Simulation summary

formula  case  method  remark  ΔE_B(C 1s) relative to gaseous Me3Al (reference C bound to 3 H and Al) [eV]  initial-state C 1s binding-energy shift vs. C bound to 3 H and Al in gas-phase trimethylaluminum [eV]  final-state (screening) part of the C 1s shift (relative to C bonded to 3 H and Al in gaseous AlMe3) [eV]
SiO₂(101) (α-cristobalite, single SiOH: 4.9 nm⁻²)  C atom (in CH3Cl3Mo; bonded to 3 H and Mo) of the adsorbed product of the step O-MoCl4* + AlMe3 → O-MoMeCl3* + AlMe2Cl (earlier: MoCl5 binds at O-H and loses Cl as HCl), areal coverage of 0.61 per square nanometer  r2SCAN ΔSCF on r2SCAN+rVV10 geometries  not checked against measurements; the product may have lower forms  0.62  1.94  -1.32